Simulation summary

1. Ag1 Sc1 Sr1 Te3 [C2/m]: rSCAN (remark: doubtful: it includes the strain energy of another functional's geometry) energy difference ΔE with respect to the P21/m phase 48.00 meV/atom
2. Ba1 Bi2 [Fd-3m]: BLYP (remark: doubtful) energy difference ΔE with respect to the P21/m phase 162.4 meV/atom
3. Al1 Br1 S1 [R3m]: RPA@r2SCAN energy difference ΔE with respect to the P21/m phase -2.17 meV/atom
4. Au1 V1 [Pm-3m]: PBEsol+SOC (remark: doubtful: it includes the strain energy of another functional's geometry) energy difference ΔE with respect to the P21/m phase 170.3 meV/atom
5. Hg1 V1 [Pm-3m]: AM05 (remark: not the ground state; doubtful) energy difference ΔE with respect to the P21/m phase 201.2 meV/atom
6. Cu1 La2 Ni1 [Fm-3m]: HSE06 (remark: doubtful: it includes the strain energy of another functional's geometry) energy difference ΔE with respect to the P21/m phase 58.23 meV/atom